wurtzite MgO with 2 Be for Mg in 16 formula units, lowest arrangement found, stress-free
functional: r2SCAN+rVV10
remark: not checked against measurements; the wurtzite cell's phonons weren't tested
energy relative to the rock-salt phase: 78.8 meV per formula unit